Computed values

MACE-MPA-0 (machine-learned potential) gives the (001) beta-ZnMoO4 surface (9.7 Å film) a surface energy of 0.54 J m-2.

HSE06 hybrid DFT predicts that a neutral Ru vacancy (site 1 of 4) in Ru4IrNiAl4 (P4mm) (40-atom cell) has a density of states within about 0.4 eV of the Fermi energy of 0.493 states/eV per atom.